Experiment gives undoped Ca3V2O8 (R3c) an optical gap of 3.5 eV (fundamental absorption boundary, optical absorption). We ran hybrid DFT (HSE06) on Zr substituting for V in Ca3V2O8 in C2/m (1 in 8) (remark: doubtful: the cell isn't fully relaxed) and found that its computed largest spacing between adjacent energy levels near the Fermi level is 3.009 eV, its computed energy gap between occupied and unoccupied states is 2.116 eV, its net spin magnetization integrated over the cell is 1 μ_B and its maximum local spin moment is 0.804 μ_B.

When the (010) surface of HfPdSi in P21/m (3.9 Å film) is calculated with DFT (PBEsol), the conduction band minimum below the vacuum level is 4.4 eV.

We ran LDA+SOC on the (11-20) surface of CaAg2S2 in P-3m1, trigonal (film 10.3 angstroms in thickness) and found that its conduction band minimum below the vacuum level is 4.0 eV.

We ran DFT (r2SCAN) on N substituting for O (site 6 of 6) in MnI2O6 in P21 (8.33% N) (remark: not the ground state) and found that its cell length a is 5.534 Å and its lattice constant c is 9.504 Å.

When an isolated sheet of NbMo2SSe5 is calculated with hybrid DFT (HSE06), the density of electronic states g(E) within roughly 0.4 eV on either side of the Fermi level is 0.237 states/eV per atom.

When the (11-20) surface of Co2N in P-31m (9.3 Å film) is calculated with DFT (PBEsol), the net magnetization is 0.2 Bohr magnetons per atom.

When LaPdAuGe2 in P4/nmm, tetragonal is calculated with hybrid DFT (HSE06), the density of electronic states g(E) within roughly 0.2 eV on either side of the Fermi level is 0.322 states/eV per atom.

When a Pd atom occupying a Pt lattice site in Fr2PtH2 in I4/mmm, tetragonal (1 out of 5) is calculated with hybrid DFT (HSE06) (remark: doubtful: it includes the strain energy of another functional's geometry), the substitution energy is 0.2 eV.